## NiAl (CsCl structure) Σ3 (111)[1-10] STGB containing Cl substituted for Al, 1.76 solute atoms per nm²
r2SCAN results
remark: not checked against measurements
segregation energy from the same sort of site in bulk NiAl (negative if bound) at the most stable site: -1.01 eV